r²SCAN+rVV10 predicts that a 3-atom Mo cluster on α-cristobalite SiO2(101) with 2.4 OSiMe3 and 2.4 OH per nm² (lowest heaped or upright form) (remark: may include a change of the surface itself; an atom lies within the surface) has a net Bader charge on the cluster of 0.40 e.